Calculated properties

At the B3LYP-D4/C-PCM level, the aqueous cleavage of the Si-C bond of Si(OH)3-CH3 (a cluster model of a low-k organosilicate) by OH⁻ (no further explicit waters, etchant at 1 mol/L, associative path) (remark: this method missed its lab check; B3LYP-D4 and ωB97M-V disagree, so the saddle may be misplaced; with so few waters the barrier may be far off) shows a Gibbs free energy at 25 °C of the upper point relative to the lower point (points taken from the ωB97M-V barrier) of 144.9 kJ/mol.
According to RPBE on rescaled rev-vdW-DF2 geometries, B out-diffusion at the Si-terminated hexagonal MoSi2(10-11) surface (1.4 B atoms/nm², from its most stable site up to 2.15 Å deep to that on the surface) (remark: not checked against measurements; not the effective barrier, as the route passes a lower minimum that would trap the atom) has a saddle-point energy relative to the initial site, ZPE not included of 0.75 eV.
According to rev-vdW-DF2, the reaction Co(acac)3* → Co(CH3C(O)CHC(CH2)O)(acac)2* + H* on Si-terminated CoSi2(111) precovered with 2.0 N(CH3)2 per nm² (1.49 nm² cell, acac: acetylacetonate) (remark: this method missed its lab check on clean surfaces' barriers) has a reaction barrier measured from the adsorbed reactant of 1.38 eV and an apparent activation energy relative to the gas-phase reactant of 0.41 eV.
At the RPBE//rev-vdW-DF2 level, the reaction Ni(CH2CHCH2)(Cp)* + H* → Ni(Cp)* + CH3CHCH2* on Al/Ni-terminated NiAl(110) precovered with 10.7 H per nm² (0.94 nm² cell) (remark: the path may rise further; only an estimate, as no saddle converged) shows a ΔE‡ from the separately adsorbed reactants of 0.31 eV.
According to harmonic transition-state theory on r2SCAN+rVV10//rev-vdW-DF2, the surface step Ti(CH3)Cl3* + H* → TiCl3* + CH4* on the Al-terminated Al3Ti(110) surface carrying 17.1 preadsorbed H per nm² (1.4 nm² cell) (remark: the same calculation in rev-vdW-DF2 missed its lab check on clean surfaces' barriers; the layer rearranges into a higher form than its reference, and a lower one may exist; the search may have missed a lower arrangement of the layer; may be too fast, as any rise to the separated fragments isn't counted) has a log10 of the forward rate coefficient in s⁻¹ per surface site at 200 °C, for unit coverages of the reactants of 8.0, a log10 of the forward rate coefficient in s⁻¹ per surface site at 300 °C, for unit coverages of the reactants of 8.6 and a log10 of the forward rate coefficient in s⁻¹ per surface site at 400 °C, for unit coverages of the reactants of 8.9.
According to harmonic transition-state theory on r2SCAN+rVV10//rev-vdW-DF2, RuH2(PF3)4* → RuH2(PF3)3* + PF3* on Al-terminated RuAl(100) (remark: the same calculation in rev-vdW-DF2 missed its lab check on barriers; only an estimate, as no saddle converged) has a log10 γ at 300 °C, γ = reaction probability per gas-surface collision of -1.0.
At the r2SCAN level, an O atom (bonded to 2 In and 2 Zn; 2.60 Å from the defect) at interstitial H (charge -1; as H on metal; nearest metals In at 1.8 Å, In at 1.9 Å, Zn at 2.9 Å, Zn at 3.0 Å and Zn at 3.2 Å) in In-Zn-O in the amorphous phase (In:Zn at. ratio 1:1) (remark: not checked against measurements; a learned potential made the glass; usually not the lowest form at this charge; without the cell's charged background, about 0.2 eV higher per unit of positive charge; with the core hole its sign may differ) shows an O 1s XPS binding energy shift (initial-state approximation) referenced to the mean of all O sites in the defect-free film of -0.49 eV and an O 1s binding energy shift in the initial-state approximation, relative to the same atom without the defect of -0.28 eV.
According to PBEsol ΔSCF on r2SCAN+rVV10 geometries, a C atom (bonded to 2 O and C, and to O of the surface) of intact adsorbed CF3COOH on hydroxylated monoclinic ZrO2 (-111) facet with 4.5 μ-OH groups per nm² (coverage 0.75 per nm²) (remark: not checked against measurements; at best metastable, as a reacted form is lower; a bond of the surface opens) has a BE(C 1s) − BE(C 1s, C bonded to 2 O and C in CF3COOH gas) of -2.21 eV.
At the r2SCAN on HSE06 geometries level, a nearest-neighbor C_B–Va_N pair in hexagonal boron nitride (at the measured lattice, charge -1, spin 1/2, about C1 symmetry, nucleus: B with 2 N at 1.41 to 1.45 Å and 1 C at 1.55 Å, 1.55 Å from the atom with the most spin) (remark: this charge is never the stable one; in a test radical the isotropic part was over 25% off the all-electron value) shows an isotropic component of the boron-11 hyperfine interaction of -18.0 MHz and a ¹¹B anisotropic hyperfine constant b (A∥ = a + 2b) of 3.11 MHz.
According to harmonic transition-state theory on RPBE//rev-vdW-DF2, the reaction CH3OH* → CH2OH* + H* on Ru(0001) precovered with 2.9 CH2CHCH2 per nm² (1.02 nm² cell) (remark: any barrier to entering the layer is left out) has a log10 of the unblocked reaction probability per gas-surface encounter at 300 °C (no blocking by the layer) of -15.2.
At the RPBE on r2SCAN geometries level, Si on O's site in IrO2 [P42/mnm] (remark: not checked against measurements) shows a solution energy of Si relative to bulk Si and O2 of 2.87 eV.
At the r2SCAN+rVV10 level, the band of the in-plane vibration of H bonded to three Mo (mixed with the up-and-down vibration of H bonded to three Mo; 2 modes per cell) at the reacting site after the step Me* → CH2* + H* (earlier: Me is adsorbed alone) on pristine Mo(110) (1.1 nm² cell) (remark: such values missed their lab check in r2SCAN+rVV10; the product may have lower forms) shows a lowest harmonic frequency in the band of 780 cm-1 and a maximum harmonic wavenumber among the band's modes of 815 cm-1.
At the HSE06 level, a nearest-neighbor Y_Zr–Y_Zr pair in zircon-type ZrSiO4 (in its lowest form at each charge) (remark: the spin is unsure; not checked against measurements) shows a relaxation volume in charge state 0 of 18.0 Å3.
According to HSE06, a nearest-neighbor Mg_Hf–Ta_Hf pair in ordered Hf0.5Zr0.5O2 [Pc] (polar orthorhombic phase, Hf and Zr in alternate (001) planes, charge 0, spin 1/2, about C1 symmetry, nucleus: Ta with 7 O at 1.87 to 2.26 Å, part of the defect, 3.76 Å from the atom with the most spin) (remark: transition-metal guests' couplings missed their lab check; the PAW potential made test molecules' isotropic parts too large; the isotropic part lacks core polarization; in a test radical the isotropic part was over 25% off the all-electron value) has a Fermi contact term of the ¹⁸¹Ta hyperfine coupling of -2.76 MHz.
According to PBEsol ΔSCF on HSE06 geometries, an O atom (bonded to 3 Hf at 1.97 to 2.08 Å; 3.0 Å from the defect's centre; 0.6 Å into the amorphous HfO2 from the SiO2/HfO2 interface nearest the channel's upper face) at an O vacancy (charge +2; 1.6 Å into the amorphous HfO2 from the SiO2/HfO2 interface nearest the channel's upper face) in a stack of HfO2/SiO2 on Si(001) (remark: atoms' shifts narrowly missed their lab check; one small model of the interface; includes a wider rearrangement of the stack; atoms move off their sites; the defect has rebonded away from its first site; a final state kept from drawing electrons into an empty level; includes this model's interface dipole) has a screening part of the O 1s core-level binding-energy shift vs. the average line in defect-free a-SiO2 on the channel's upper face of -1.01 eV.
According to r2SCAN, the recoil ejection of HfF from the surface of rearranged form of amorphous HfO2 with F, then modified (O replaced by 2 F: 3.3 per nm²) (kick along the outward normal to the group HfF as a whole, which has 1 Hf-O and 5 Hf-F bonds to the surface and whose Hf lies 2.21 Å below the highest atom, 1.19 nm² cell at 0 K) (remark: a learned potential made the glass) has an average net atomic charge (Bader) per O atom bonded to it before the recoil is applied of -1.28 e.
At the LDA on PBEsol geometries level, randomly placed I atoms on Al sites in Al [Fm-3m] (5.8 per 100 lattice sites) (remark: the lattice partly rebuilt itself on relaxing; a cell changed shape, which a film might not allow) shows a DOS at E_F of 0.41 states/(eV atom).
At the HSE06 level, an Al atom (bonded to 4 N at 1.85 to 2.13 Å; 2.0 Å from the defect's centre; 3.3 Å into the Al0.25Ga0.75N from the interface at the Ga face (0001) of GaN) at interstitial H (charge +1; 5.3 Å into the Al0.25Ga0.75N from the interface at the Ga face (0001) of GaN) in a stack of pseudomorphic Al0.25Ga0.75N layer on a GaN(0001) substrate (remark: one small model of the interface; the alloy is an ordered stand-in) shows a net charge on Al from ground-state IAO population analysis of 1.08 e.
At the r2SCAN level, a substrate-free layer, 1.3 nm thick, parallel to the (110) plane of scandium trialuminide [Pm-3m] (9 atomic layers, both faces Al-terminated, with 4.2 N atoms/nm² adsorbed in an ordered layer on the top face, 300 K, current along [1-10]) (remark: not checked against measurements) shows a ballistic Landauer conductance per width of 5.19 G₀/nm, an area-normalized ballistic conductance of 0.309 ×10¹⁵ S/m², a ratio of ballistic conductance per cross-sectional area to that of the bulk of 0.541, a (σ/τ)/(σ/τ)_bulk at equal constant τ of 0.260 and a ballistic conductance relative to the clean film along the same crystal direction of 0.725.
According to LAK on r2SCAN geometries, an O atom (bonded to 3 Ga; 2.63 Å from the defect) at interstitial H (charge -1; as H on metal; nearest metals Ga at 1.5 Å, In at 2.5 Å, Ga at 2.6 Å, Ga at 3.1 Å and In at 3.4 Å) in In-Ga-O in the amorphous phase (In:Ga at. ratio 2:1) (remark: such values missed their lab check; a learned potential made the glass; usually not the lowest form at this charge; includes a lasting rearrangement of the glass) has a ¹⁷O quadrupole coupling C_Q (eQV_zz/h) of 5.13 MHz.
At the HSE06 level, Re on Ga's site in InGaZnO4 [P2/m] (Ga and Zn ordered in rows, charge +1, spin 3/2, about C1 symmetry, nucleus: In with 6 O at 2.14 to 2.24 Å, 3.64 Å from the atom with the most spin) (remark: the isotropic part lacks core polarization) shows a ¹¹⁵In hyperfine A-tensor eigenvalue with the smallest absolute value of 31.1 MHz, a ¹¹⁵In A-tensor principal component (middle in magnitude) of 31.3 MHz and a largest-magnitude principal value of the ¹¹⁵In hyperfine tensor of 35.6 MHz.
According to PBEsol, Co at the coincidence interface of Rh(111) with N-terminated WC-type TaN(0001) (one solute atom per 1.00 nm², matched at 16:13 surface cells, rotated by 13.9°, TaN strained by 1.5% and 1.5%) (remark: the same calculation in r2SCAN missed its lab check; an idealized interface, with no sites tried inside the TaN; the fracture surfaces are metastable) has a Rice-Wang change in work of separation per solute atom, solute on the Rh fracture surface (negative if embrittling) of 0.19 eV.
According to r2SCAN, a Ga atom (bonded to 5 O; 3.89 Å from the defect) at an O vacancy (charge 0; the missing O was bonded to 1 Ga and 2 Zn; nearest metals Ga at 1.4 Å, Zn at 1.5 Å, Zn at 1.8 Å, Ga at 3.3 Å and Ga at 3.4 Å) in Ga-Zn-O in the amorphous phase (Ga:Zn at. ratio 1:1) (remark: such values missed their lab check; a learned potential made the glass) has a nuclear quadrupole coupling constant C_Q of ⁷¹Ga of 17.6 MHz and an EFG tensor asymmetry of 0.51.
At the r2SCAN+rVV10 level, one Sr atom on free-standing monolayer 1T-ZrS2 with one S vacancy in the upper face (at the transition state for passing through) shows an out-of-plane position relative to the sheet centre plane of 0.84 Å, a Bader charge of Sr of 1.42 e, a Hirshfeld magnetic moment of Sr of 0.00 Bohr magnetons, a spin moment of the whole cell (N↑ − N↓) of 0.0 Bohr magnetons, a shortest Sr-S distance of 2.67 Å and a shortest Sr-Zr distance of 3.04 Å.
At the LAK on r2SCAN geometries level, a Zn atom (bonded to 4 O; 3.08 Å from the defect) at an O vacancy holding two H (charge 0; as two H on metals; the missing O was bonded to 1 In and 3 Zn; nearest metals Zn at 1.8 Å, In at 1.8 Å, Zn at 2.2 Å, Zn at 2.7 Å and In at 3.2 Å) in amorphous In-Zn oxide (In:Zn = 1:2) (remark: such values missed their lab check; a learned potential made the glass) shows a ⁶⁷Zn quadrupole coupling constant (C_Q) of 11.8 MHz.
At the RPBE//rev-vdW-DF2 level, the CH3N(C)CHCHO/Co(0001) adsorption system (remark: the same calculation in rev-vdW-DF2 missed its lab check) shows a ΔE_f [CH4(g)/NH3(g)/H2O(g)/H2(g) reference] of 6.76 eV.
According to r2SCAN, a nearest-neighbor Be_Si–F_C pair in 4H-silicon carbide (4H polytype, charge +1, on the C site with 4 Si at 1.89 Å and the Si site with 4 C at 1.89 to 1.90 Å, atom: Be with 3 C at 1.79 to 1.80 Å, part of the defect) has a net Bader charge on Be in the ground state of 1.64 e.
At the DD-r2SCAN level, a nearest-neighbor N_O–N_O pair in tetragonal germanium dioxide (in its lowest form at each charge) (remark: its two charges lie on unlike sites or axes; not checked against measurements) shows a trap level E_t − E_v (0/-) of 2.95 eV, a pressure derivative of the (0/-1) level position above the valence-band maximum of 4 meV/GPa and a pressure derivative of the (0/-1) level depth below the conduction-band minimum of 48 meV/GPa.
At the r2SCAN level, an O atom (bonded to 4 Ga; 3.42 Å from the defect) at an O vacancy holding two H (charge +2; as one H on metal and a hydroxyl; the missing O was bonded to 3 Ga; nearest metals Ga at 1.9 Å, Ga at 2.3 Å, Ga at 2.5 Å, Ga at 2.7 Å and Ga at 2.9 Å) in a-Ga2O3 (remark: not checked against measurements; a learned potential made the glass; without the cell's charged background, about 0.2 eV higher per unit of positive charge; with the core hole its sign may differ) shows an O 1s XPS binding energy shift (initial-state approximation) referenced to the mean of all O sites in the defect-free film of -0.07 eV and an O 1s binding energy shift in the initial-state approximation, relative to the same atom without the defect of 0.04 eV.
At the r2SCAN level, an O atom (bonded to 2 In and 1 Zn; to 2 In and 2 Zn without the defect; 3.45 Å from the defect) at two interstitial H from a split H2 (charge 0; as one H on metal and a hydroxyl; the metals nearest to either H are Zn at 1.7 Å, In at 2.1 Å, In at 2.6 Å, In at 2.8 Å and In at 2.9 Å) in In-Zn-O in the amorphous phase (In:Zn at. ratio 2:1) (remark: such values missed their lab check; a learned potential made the glass) shows a ¹⁷O quadrupole coupling C_Q (eQV_zz/h) of 3.90 MHz and an EFG tensor asymmetry of 0.18.
At the TASK level, interstitial O near the interface of orthorhombic Hf0.5Zr0.5O2(100) on amorphous Al2O3 (2.4 Å into the amorphous Al2O3 from interface 1, bonded to 4 Al at charge 0, bonded to 3 Al at charge -2) (remark: one site in one model; shallow levels aren't counted) shows a most stable charge state for E_F at the valence band maximum of orthorhombic Hf0.5Zr0.5O2 of 0.00 e and a favoured charge state with the Fermi level at the conduction band edge of orthorhombic Hf0.5Zr0.5O2 of -2 e.
According to LDA, antipolar orthorhombic (Pbca) Hf0.5Zr0.5O2 with Mg on 3.12% of the cation sites and compensating vacancies on 1.56% of the O sites (clamped to the polar phase's (001) plane at +3% biaxial strain, in its own lowest orientation, one quasi-random Zr16Hf15MgO63 cell) (remark: not checked against measurements) has a relative energy with respect to the ferroelectric Pca2_1 film of -32.3 meV per formula unit.